C4H6LiN3O6 (space group P-1); r2SCAN+rVV10; mean Bader basin volume V_Bader of Li 3.2 Å³; mean Bader basin volume V_Bader of C 6.3 Å³; mean Bader basin volume V_Bader of O 16.2 Å³; mean Bader basin volume V_Bader of N 12.7 Å³; mean Bader basin volume V_Bader of H 1.9 Å³
NaNi2NpO6 (space group R3); r2SCAN+U; atomic volume 12 Å3/atom
GdSBr (space group P21/c); r2SCAN+rVV10; site-averaged Gd spin moment (incl. induced contributions) 7 Bohr magnetons
La3PtAu3 (space group C2/m); DFT (r2SCAN); n(Au 5d) per atom summed over filled states 9.6; gold 5d band centre (filled states only, Fermi level at zero) -4.95 eV
CaCo3Ga2 (space group P6/mmm); DFT (r2SCAN); electronic DOS at the Fermi energy 0.46 per eV per atom
Ba16Re6O37 (space group C2/m); DFT (r2SCAN); energy above hull (E_hull) 0.0 meV/atom; cohesion energy 5.74 eV atom⁻¹; density ρ 6.81 g/cc; formation energy with SOC -2.629 eV atom⁻¹
LaIrAuAl5 (space group Imm2); DFT (r2SCAN); mean Bader basin volume V_Bader of La 22.7 Å³; mean Bader basin volume V_Bader of Ir 39.0 Å³; mean Bader basin volume V_Bader of Au 35.5 Å³; mean Bader basin volume V_Bader of Al 10.8 Å³
La2AuGe (space group Fm-3m); DFT (r2SCAN); calculated Eg 0.0 eV
RbBiHgCl6 (space group P-31c); r2SCAN+rVV10; mean net atomic charge of Rb from Bader analysis 0.88 e; mean net atomic charge of Bi from Bader analysis 1.76 e; mean net atomic charge of Hg from Bader analysis 0.97 e; mean net atomic charge of Cl from Bader analysis -0.60 e
CaAu8In2 (space group C2/m); DFT (r2SCAN); density ρ 14.7 g/cc
Rb2CrBr2Cl2 (space group Cmce); r2SCAN+U+rVV10; TC 142 K; mean-field ordering temperature 334 K; Weiss temperature 334 K; total magnon bandwidth W_mag 86 meV
Ca2VN3 (space group Cmce); DFT (r2SCAN); splitting of the top two valence bands 0.19 eV
Ni5ZnS (space group P4/mmm); DFT (r2SCAN); volume-specific absorption cross-section σ_abs/V of a small sphere in H₂O (400–700 nm) 18 μm²/μm³; volume-specific absorption cross-section σ_abs/V of a small sphere in H₂O (700–1350 nm) 3.1 μm²/μm³
Mg2HfRh4Sn (space group P4/mmm); DFT (r2SCAN); DOS(EF) (with SOC) 0.26 per eV per atom
NaGaH3 (space group P21/c); DFT (r2SCAN); me* (DOS) 1.9 mₑ; CB effective density of states at room temperature 6.5e+19 per cm³; gap to the next-higher conduction band 0.00 eV; mh* 1.2 mₑ; hole DOS mass mdh 2.0 mₑ; NV (300 K) 6.9e+19 per cm³
C6H5OF (space group P21); r2SCAN+rVV10; shortest H–O bond length 0.98 Å; shortest C–H bond length 1.08 Å; shortest C–F bond length 1.35 Å; shortest C–O bond length 1.36 Å